{"formula": "freestanding anatase (I41/amd) TiO2 (112) slab with 6 cation layers", "case": "adsorbate density 2 H2O/29 Å² on each face", "xc": "r2SCAN+rVV10", "remark": "not checked against measurements; these methods wrongly put other TiO2 phases below rutile", "energy relative to bulk rutile (P42/mnm) and isolated H2O at 0 K [meV per cation]": -95.3, "energy of the parent bulk crystal relative to bulk rutile (P42/mnm) [meV per cation]": -4.3}